DFT results

| Crystal | Case | Method | Bader charge on the adsorbate (net) [e] | Δφ on adsorption [eV] | Wavenumber of the stiffest harmonic adsorbate mode [1/cm] |
|---|---|---|---|---|---|
| CH$_{3}$CH$_{2}$O adsorbed on the MeCp-precovered Ru(0001) surface (1.9 MeCp/nm²) | supercell area of 1.59 nm² | rev-vdW-DF2 | -0.53 | -0.17 | 2996 |